Computed values

At the LDA (VWN) level, Y2InS (space group R-3m) (on the lattice of Sc2InS) (remark: doubtful) shows a mean Fermi velocity ⟨vF⟩ of 4.265 10⁵ m/s. At the DFT-PBEsol level, MgPt2In (space group P4/mmm) (remark: doubtful) shows a mean Fermi velocity ⟨vF⟩ of 9.448 10⁵ m/s.